Relaxed structures from a DFT study of a Ga vacancy near the interface of pseudomorphic Al0.25Ga0.75N on GaN(0001)

They can include metastable forms and reference structures, such as a clean host or a free molecule. Learned potentials proposed many of the starting structures, and made any amorphous part.

A periodic cell (Al40Ga279N320, charge +2, net moment 1 μB), relaxed in HSE06:
639
Lattice="12.7344 11.0283 0 -12.7344 11.0283 0 0 0 25.7721" pbc="T T T"
N 0 1.839 0.711
N -4.778 4.593 0.712
N -1.59 4.593 0.712
N 1.592 4.592 0.712
N 4.779 4.593 0.712
N 6.368 7.349 0.664
N -6.368 7.352 0.672
N -3.184 7.354 0.716
N 0 7.351 0.669
N 3.186 7.352 0.709
N -11.141 10.107 0.713
N -7.961 10.109 0.717
N -4.774 10.109 0.718
N -1.594 10.108 0.717
N 1.594 10.107 0.714
N 4.774 10.107 0.707
N 7.961 10.106 0.704
N 11.14 10.106 0.708
N -9.549 12.866 0.67
N -6.367 12.869 0.717
N -3.185 12.866 0.673
N -0.001 12.868 0.716
N 3.183 12.865 0.669
N 6.367 12.867 0.709
N 9.551 12.865 0.664
N -4.778 15.621 0.714
N -1.592 15.621 0.713
N 1.589 15.621 0.715
N 4.776 15.621 0.714
N -3.185 18.38 0.709
N -0.001 18.379 0.666
N 3.183 18.382 0.715
Ga -3.185 3.669 1.333
Ga -0.001 3.675 1.346
Ga 3.184 3.671 1.336
Ga -4.781 6.434 1.337
Ga -1.587 6.435 1.336
Ga 1.587 6.436 1.333
Ga 4.781 6.436 1.334
Ga -6.368 9.184 1.339
Ga 0 9.184 1.337
Ga 3.184 9.19 1.345
Ga 6.367 9.185 1.329
Ga 9.55 9.19 1.344
Ga -11.139 11.949 1.334
Ga 4.77 11.949 1.332
Ga 7.963 11.949 1.33
Ga 11.136 11.949 1.331
Ga -7.963 11.95 1.34
Ga -4.771 11.95 1.342
Ga -1.596 11.95 1.339
Ga 1.596 11.95 1.337
Ga -3.184 14.699 1.339
Ga 3.182 14.698 1.337
Ga 6.366 14.703 1.347
Ga -4.78 17.464 1.335
Ga -1.588 17.464 1.335
Ga 1.585 17.463 1.337
Ga 4.779 17.463 1.337
Ga -0.002 20.211 1.334
Ga -9.552 9.189 1.35
Ga -3.184 9.19 1.352
Ga -6.367 14.704 1.353
Ga -0.001 14.704 1.351
N -3.188 3.676 3.291
N -0.004 3.678 3.3
N 3.182 3.677 3.298
N -4.781 6.436 3.295
N -1.594 6.437 3.294
N 1.586 6.437 3.292
N 4.773 6.436 3.295
N -9.554 9.192 3.304
N -6.37 9.19 3.298
N -3.187 9.194 3.307
N -0.005 9.192 3.296
N 3.179 9.194 3.299
N 6.363 9.192 3.288
N 9.547 9.192 3.297
N -11.144 11.95 3.293
N -7.962 11.951 3.302
N -4.778 11.952 3.303
N -1.598 11.952 3.299
N 1.587 11.953 3.297
N 4.769 11.952 3.29
N 7.957 11.951 3.288
N 11.137 11.95 3.29
N -6.37 14.707 3.311
N -3.188 14.705 3.3
N -0.005 14.707 3.305
N 3.178 14.705 3.296
N 6.362 14.707 3.3
N -4.78 17.464 3.296
N -1.594 17.464 3.293
N 1.585 17.464 3.296
N 4.773 17.464 3.296
N -0.004 20.217 3.293
Ga -0.005 1.839 3.925
Ga -4.779 4.597 3.926
Ga -1.598 4.598 3.925
Ga 1.586 4.6 3.923
Ga 4.771 4.599 3.93
Ga -6.372 7.352 3.932
Ga -3.188 7.353 3.928
Ga -0.005 7.356 3.93
Ga 3.177 7.357 3.923
Ga 6.364 7.359 3.925
Ga -11.149 10.11 3.927
Ga -7.962 10.109 3.929
Ga -4.78 10.111 3.932
Ga -1.595 10.114 3.932
Ga 1.586 10.115 3.928
Ga 4.772 10.115 3.923
Ga 7.955 10.114 3.922
Ga 11.14 10.112 3.925
Ga -9.557 12.867 3.929
Ga -6.37 12.868 3.936
Ga -3.186 12.869 3.936
Ga -0.005 12.87 3.935
Ga 3.179 12.87 3.932
Ga 6.363 12.868 3.925
Ga 9.546 12.868 3.927
Ga -4.778 15.628 3.933
Ga -1.595 15.628 3.931
Ga 1.587 15.626 3.933
Ga 4.769 15.625 3.929
Ga -3.184 18.384 3.926
Ga -0.005 18.382 3.934
Ga 3.178 18.38 3.93
N -0.006 1.842 5.884
N -4.783 4.599 5.885
N -1.6 4.6 5.885
N 1.582 4.602 5.885
N 4.769 4.6 5.901
N -6.375 7.356 5.891
N -3.191 7.357 5.888
N -0.009 7.36 5.888
N 3.173 7.362 5.883
N 6.36 7.363 5.883
N -11.15 10.112 5.887
N -7.966 10.111 5.891
N -4.782 10.114 5.895
N -1.6 10.119 5.894
N 1.581 10.119 5.887
N 4.767 10.118 5.882
N 7.953 10.117 5.88
N 11.138 10.115 5.883
N -9.559 12.869 5.89
N -6.372 12.873 5.909
N -3.19 12.873 5.897
N -0.012 12.875 5.898
N 3.174 12.873 5.889
N 6.36 12.871 5.883
N 9.544 12.871 5.884
N -4.783 15.629 5.903
N -1.6 15.629 5.892
N 1.58 15.627 5.894
N 4.765 15.627 5.888
N -3.186 18.387 5.886
N -0.009 18.383 5.893
N 3.175 18.382 5.89
Ga -3.193 3.68 6.516
Ga -0.011 3.68 6.514
Ga 3.167 3.679 6.507
Ga -4.783 6.435 6.519
Ga -1.6 6.437 6.517
Ga 1.582 6.442 6.514
Ga 4.766 6.452 6.504
Ga -9.561 9.19 6.519
Ga -6.374 9.191 6.52
Ga -3.188 9.192 6.521
Ga -0.008 9.198 6.52
Ga 3.175 9.203 6.514
Ga 6.36 9.206 6.512
Ga 9.545 9.2 6.515
Ga -11.155 11.948 6.516
Ga -7.972 11.945 6.512
Ga -4.772 11.948 6.522
Ga -1.598 11.955 6.532
Ga 1.583 11.956 6.522
Ga 4.767 11.956 6.517
Ga 7.951 11.954 6.516
Ga 11.134 11.952 6.515
Ga -6.373 14.713 6.524
Ga -3.184 14.71 6.52
Ga -0.011 14.713 6.534
Ga 3.173 14.711 6.523
Ga 6.358 14.709 6.518
Ga -4.78 17.48 6.509
Ga -1.599 17.465 6.529
Ga 1.583 17.465 6.525
Ga 4.767 17.463 6.521
Ga -0.009 20.222 6.519
N -3.195 3.683 8.475
N -0.012 3.682 8.477
N 3.161 3.679 8.475
N -4.784 6.438 8.478
N -1.601 6.439 8.476
N 1.58 6.443 8.476
N 4.76 6.457 8.468
N -9.561 9.193 8.483
N -6.375 9.195 8.483
N -3.189 9.194 8.485
N -0.012 9.202 8.481
N 3.171 9.207 8.476
N 6.357 9.208 8.468
N 9.543 9.205 8.473
N -7.973 11.946 8.482
N -11.152 11.951 8.478
N -4.77 11.95 8.496
N -1.61 11.962 8.5
N 1.575 11.961 8.482
N 4.763 11.961 8.475
N 7.949 11.958 8.473
N 11.135 11.956 8.473
N -6.376 14.717 8.536
N -3.19 14.712 8.488
N -0.024 14.717 8.503
N 3.166 14.715 8.483
N 6.354 14.712 8.479
N -4.783 17.488 8.468
N -1.604 17.46 8.492
N 1.579 17.466 8.484
N 4.764 17.467 8.48
N -0.01 20.223 8.478
Ga -0.012 1.842 9.107
Ga -4.786 4.599 9.11
Ga -1.608 4.601 9.107
Ga 1.568 4.609 9.103
Ga 4.725 4.632 9.051
Ga -6.377 7.35 9.108
Ga -3.193 7.351 9.11
Ga -0.015 7.363 9.105
Ga 3.163 7.376 9.101
Ga 6.358 7.379 9.1
Ga -11.156 10.111 9.11
Ga -7.97 10.101 9.11
Ga -4.781 10.101 9.111
Ga -1.601 10.119 9.117
Ga 1.578 10.126 9.11
Ga 4.767 10.127 9.107
Ga 7.95 10.123 9.109
Ga 11.135 10.12 9.109
Ga -6.375 12.834 9.065
Ga -9.568 12.868 9.102
Ga -3.189 12.888 9.139
Ga -0.011 12.877 9.125
Ga 3.172 12.877 9.111
Ga 6.357 12.873 9.11
Ga 9.541 12.873 9.106
Ga -1.612 15.632 9.15
Ga 1.577 15.631 9.123
Ga 4.761 15.628 9.113
Ga -4.746 15.672 9.075
Ga -3.186 18.403 9.117
Ga -0.012 18.386 9.115
Ga 3.172 18.379 9.113
N 6.344 7.376 11.042
N -0.002 1.843 11.068
N -4.785 4.601 11.069
N -1.604 4.602 11.067
N 1.583 4.608 11.069
N 4.74 4.622 11.071
N -6.377 7.354 11.067
N -3.193 7.352 11.07
N -0.014 7.364 11.065
N 3.164 7.368 11.063
N -11.151 10.117 11.071
N -7.962 10.118 11.077
N -4.786 10.113 11.076
N -1.606 10.129 11.08
N 1.572 10.128 11.07
N 4.763 10.129 11.063
N 7.947 10.122 11.066
N 11.142 10.123 11.065
N -9.554 12.875 11.069
N -6.372 12.864 11.091
N -3.208 12.912 11.127
N -0.021 12.879 11.087
N 3.166 12.878 11.067
N 6.356 12.873 11.068
N 9.545 12.874 11.062
N -1.663 15.62 11.141
N 1.559 15.63 11.086
N 4.754 15.629 11.073
N -4.787 15.672 11.081
N -3.188 18.396 11.059
N -0.015 18.384 11.072
N 3.171 18.381 11.074
Ga -6.378 14.732 11.265
Ga -3.196 3.678 11.704
Ga -0.017 3.68 11.685
Ga 3.154 3.677 11.684
Ga -4.786 6.433 11.707
Ga -1.599 6.437 11.704
Ga 1.575 6.451 11.697
Ga 4.768 6.483 11.675
Ga -9.565 9.188 11.691
Ga -6.376 9.181 11.704
Ga -3.185 9.185 11.694
Ga -0.01 9.201 11.706
Ga 3.171 9.218 11.684
Ga 6.355 9.211 11.708
Ga 9.544 9.206 11.698
Ga -11.156 11.949 11.705
Ga -7.981 11.946 11.695
Ga -4.766 11.934 11.705
Ga -1.603 11.963 11.723
Ga 1.58 11.965 11.712
Ga 4.761 11.965 11.706
Ga 7.951 11.959 11.705
Ga 11.132 11.956 11.704
Ga -0.036 14.716 11.723
Ga 3.161 14.711 11.711
Ga 6.353 14.71 11.695
Ga -1.612 17.483 11.722
Ga 1.573 17.469 11.713
Ga 4.765 17.463 11.709
Ga -0.013 20.223 11.707
Ga -3.271 14.741 11.799
Ga -4.794 17.532 11.772
N -0.003 3.678 13.637
N 4.793 6.49 13.642
N -9.557 9.194 13.642
N -3.172 9.174 13.645
N 3.168 9.224 13.636
N 9.57 9.241 13.639
N 6.354 14.713 13.644
N -4.816 17.659 13.629
N -3.189 3.647 13.666
N 3.196 3.649 13.658
N -1.559 6.447 13.667
N -4.809 6.451 13.669
N 1.561 6.46 13.665
N -6.372 9.149 13.672
N -0.005 9.163 13.669
N 6.331 9.207 13.665
N -4.728 11.92 13.672
N -11.096 11.977 13.668
N -7.967 11.99 13.667
N -1.642 11.978 13.686
N 1.6 11.984 13.675
N 4.727 11.992 13.667
N 7.984 11.981 13.665
N 11.122 11.985 13.666
N -0.078 14.719 13.674
N 3.151 14.682 13.673
N -1.573 17.495 13.68
N 1.548 17.485 13.674
N 4.795 17.48 13.67
N 0.003 20.196 13.669
N -3.39 14.705 13.938
Al 6.401 7.389 14.241
Ga -3.219 18.406 14.247
Ga 0.001 1.842 14.286
Ga -4.786 4.591 14.286
Ga -1.602 4.592 14.286
Ga 1.537 4.613 14.287
Al -6.374 7.333 14.276
Ga -3.181 7.333 14.29
Al -0.01 7.359 14.272
Ga 3.147 7.421 14.281
Ga -4.757 10.029 14.301
Ga -11.146 10.113 14.288
Ga -7.975 10.063 14.295
Ga -1.591 10.103 14.296
Ga 1.578 10.131 14.29
Ga 4.763 10.144 14.285
Ga 7.958 10.117 14.268
Ga 11.145 10.129 14.285
Al -3.193 12.806 14.347
Al -9.549 12.868 14.287
Ga -0.014 12.881 14.308
Al 3.17 12.881 14.276
Ga 6.361 12.876 14.283
Al 9.549 12.871 14.268
Ga 1.558 15.631 14.294
Ga 4.76 15.622 14.287
Al -0.008 18.395 14.277
Ga 3.173 18.374 14.29
Ga 4.499 4.802 14.375
Ga -6.322 12.574 14.397
Ga -1.632 15.686 14.359
N -4.659 14.99 14.573
N -4.676 15.389 15.944
N 6.374 7.337 16.143
N 0.01 1.873 16.24
N -4.802 4.572 16.241
N -1.552 4.571 16.24
N 1.582 4.571 16.235
N 4.843 4.565 16.206
N -6.365 7.344 16.168
N 0.01 7.34 16.165
N -3.178 7.373 16.244
N 3.196 7.379 16.233
N -11.104 10.093 16.242
N -7.985 10.083 16.242
N -4.739 10.068 16.249
N -1.611 10.066 16.248
N 1.627 10.085 16.243
N 4.748 10.088 16.241
N 7.995 10.088 16.229
N 11.123 10.096 16.242
N -3.155 12.798 16.212
N -9.538 12.861 16.169
N 3.186 12.864 16.171
N 6.369 12.898 16.24
N 9.556 12.865 16.163
N 1.57 15.604 16.248
N 4.808 15.602 16.242
N -3.155 18.415 16.219
N 0.01 18.383 16.171
N 3.187 18.412 16.244
N -6.359 12.85 16.25
N 0.007 12.893 16.259
N -1.526 15.607 16.285
Ga -4.746 17.466 16.709
Ga -3.181 3.662 16.848
Al 0.004 3.67 16.847
Al 3.191 9.193 16.846
Ga 6.38 9.186 16.834
Al 9.558 9.193 16.829
Ga 7.97 11.949 16.84
Ga 4.774 11.951 16.849
Ga 11.137 11.951 16.848
Al -6.33 14.661 16.767
Al 6.37 14.699 16.844
Ga 3.179 3.643 16.866
Ga -4.78 6.425 16.853
Ga -1.578 6.427 16.852
Ga 1.591 6.435 16.853
Ga 4.806 6.465 16.857
Al -9.554 9.179 16.851
Ga -6.366 9.159 16.862
Al -3.169 9.165 16.857
Ga 0.014 9.165 16.856
Ga -11.141 11.943 16.854
Ga -7.991 11.92 16.88
Ga -4.729 11.902 16.9
Ga -1.558 11.907 16.88
Ga 1.613 11.945 16.858
Ga -3.085 14.628 16.861
Al 0.032 14.696 16.866
Ga 3.192 14.692 16.853
Ga -1.568 17.478 16.86
Ga 1.589 17.463 16.855
Ga 4.783 17.456 16.853
Ga 0.004 20.212 16.85
N 0.014 3.672 18.734
N -9.543 9.188 18.738
N -3.176 9.181 18.743
N 3.193 9.178 18.733
N 9.556 9.18 18.722
N -6.334 14.698 18.654
N 0.014 14.692 18.75
N 6.373 14.699 18.734
N -4.796 17.431 18.696
N -3.175 3.634 18.802
N 3.204 3.632 18.798
N -4.802 6.446 18.806
N -1.55 6.444 18.805
N 1.571 6.443 18.801
N 4.817 6.437 18.789
N -6.362 9.145 18.81
N 0.01 9.141 18.808
N 6.378 9.137 18.787
N -4.734 11.949 18.825
N -1.608 11.948 18.823
N -11.1 11.963 18.803
N -7.982 11.961 18.812
N 1.635 11.955 18.81
N 4.751 11.956 18.804
N 7.998 11.959 18.797
N 11.118 11.962 18.802
N -3.17 14.649 18.791
N 3.191 14.66 18.807
N -1.548 17.474 18.807
N 1.566 17.475 18.808
N 4.813 17.475 18.806
N 0.008 20.178 18.804
Ga 0.004 1.84 19.414
Ga -4.777 4.583 19.412
Ga -1.578 4.583 19.413
Ga 1.593 4.587 19.416
Ga 4.809 4.58 19.392
Al -6.362 7.34 19.416
Ga -3.177 7.346 19.418
Al 0.008 7.342 19.414
Al 6.391 7.333 19.37
Ga 3.192 7.354 19.413
Ga -11.131 10.1 19.416
Ga -7.96 10.092 19.426
Ga -4.761 10.082 19.432
Ga -1.587 10.087 19.428
Ga 1.609 10.096 19.417
Ga 4.781 10.095 19.406
Ga 7.974 10.099 19.401
Ga 11.139 10.098 19.407
Al -3.166 12.848 19.423
Al -9.546 12.858 19.419
Ga -6.354 12.872 19.406
Ga 0.017 12.863 19.427
Al 3.194 12.859 19.414
Ga 6.375 12.868 19.409
Al 9.556 12.86 19.407
Ga -4.763 15.607 19.392
Ga -1.567 15.616 19.414
Ga 1.598 15.615 19.421
Ga 4.789 15.612 19.414
Ga -3.183 18.373 19.378
Al 0.01 18.378 19.414
Ga 3.19 18.382 19.417
N 4.825 4.565 21.344
N -6.362 7.347 21.302
N 0.009 7.344 21.3
N 6.385 7.337 21.263
N -9.543 12.862 21.299
N -3.176 12.859 21.303
N 3.19 12.859 21.3
N 9.556 12.861 21.294
N -4.8 15.595 21.342
N -3.186 18.406 21.339
N 0.005 18.376 21.299
N 0.007 1.87 21.366
N -4.802 4.571 21.367
N -1.552 4.57 21.366
N 1.571 4.569 21.365
N -3.177 7.382 21.371
N 3.196 7.379 21.363
N -11.104 10.087 21.369
N -7.985 10.087 21.374
N -4.738 10.083 21.378
N -1.617 10.081 21.377
N 1.632 10.082 21.37
N 4.752 10.08 21.36
N 7.997 10.084 21.356
N 11.114 10.084 21.361
N -6.359 12.904 21.355
N 0.008 12.896 21.377
N 6.373 12.898 21.364
N -1.555 15.597 21.365
N 1.566 15.6 21.373
N 4.813 15.6 21.369
N 3.189 18.414 21.37
Ga -3.178 3.661 21.973
Al 0.007 3.67 21.975
Ga 3.196 3.663 21.971
Ga -4.778 6.43 21.977
Ga -1.577 6.43 21.977
Ga 1.593 6.431 21.976
Ga 4.799 6.43 21.959
Al -9.547 9.185 21.98
Ga -6.363 9.173 21.984
Al -3.177 9.181 21.984
Ga 0.009 9.173 21.98
Al 3.193 9.183 21.973
Ga 6.377 9.169 21.958
Al 9.554 9.181 21.961
Ga -11.131 11.947 21.977
Ga -7.959 11.948 21.976
Ga -4.761 11.946 21.977
Ga -1.59 11.943 21.982
Ga 1.609 11.944 21.979
Ga 4.776 11.944 21.971
Ga 7.972 11.945 21.968
Ga 11.138 11.945 21.97
Al -6.356 14.699 21.972
Ga -3.176 14.689 21.974
Al 0.007 14.699 21.979
Ga 3.191 14.689 21.977
Al 6.372 14.698 21.974
Ga -4.775 17.457 21.965
Ga -1.582 17.462 21.965
Ga 1.589 17.461 21.978
Ga 4.787 17.459 21.978
Ga 0.004 20.206 21.973
N -3.18 3.633 23.927
N 3.192 3.635 23.924
N 0.005 3.673 23.865
N -4.807 6.45 23.931
N -1.554 6.449 23.93
N 1.563 6.449 23.928
N 4.817 6.447 23.915
N -6.365 9.148 23.935
N 0.004 9.146 23.932
N 6.371 9.141 23.916
N -9.547 9.188 23.87
N -3.181 9.186 23.873
N 3.188 9.185 23.864
N 9.554 9.182 23.855
N -11.103 11.965 23.93
N -7.987 11.966 23.929
N -4.739 11.965 23.93
N -1.624 11.963 23.934
N 1.629 11.962 23.932
N 4.745 11.961 23.926
N 7.996 11.961 23.923
N 11.112 11.963 23.925
N -6.361 14.701 23.861
N -3.182 14.662 23.927
N 0.002 14.701 23.869
N 3.186 14.661 23.931
N 6.37 14.7 23.866
N -4.806 17.474 23.918
N -1.557 17.478 23.921
N 1.56 17.478 23.931
N 4.812 17.478 23.931
N 0.003 20.176 23.927
Ga 0.002 1.839 24.531
Ga -4.777 4.588 24.532
Ga -1.584 4.588 24.532
Ga 1.592 4.589 24.531
Ga 4.786 4.59 24.531
Al -6.365 7.348 24.545
Al 0.004 7.348 24.543
Al 6.372 7.347 24.535
Ga -3.181 7.352 24.536
Ga 3.19 7.353 24.528
Ga -11.136 10.104 24.533
Ga -7.961 10.104 24.537
Ga -4.768 10.104 24.538
Ga -1.592 10.102 24.538
Ga 1.601 10.102 24.534
Ga 4.777 10.101 24.526
Ga 7.966 10.101 24.523
Ga 11.139 10.102 24.527
Al -9.546 12.864 24.542
Ga -6.363 12.869 24.537
Al -3.181 12.863 24.545
Ga 0.004 12.868 24.536
Al 3.187 12.862 24.542
Ga 6.37 12.867 24.529
Al 9.553 12.862 24.537
Ga -4.776 15.618 24.534
Ga -1.585 15.619 24.532
Ga 1.59 15.618 24.534
Ga 4.783 15.617 24.534
Ga -3.181 18.382 24.528
Al 0.001 18.377 24.539
Ga 3.186 18.382 24.535
